{"compound": "gas-phase reaction GaHEt2 → GaEt2 + H", "method": "PBE0-D3(BJ)", "d_reactant(Ga-H), leaving ligand [Å]": 1.568, "total Mayer-Wiberg bond order to the leaving ligand": 0.92, "relaxed bond stiffness (inverse compliance) of the bond being cleaved [N/m]": 212, "Σq_Bader over the atoms of the leaving ligand, reactant state [e]": -0.42, "bond snapping energy (electronic, unrelaxed fragments) [kJ/mol]": 337}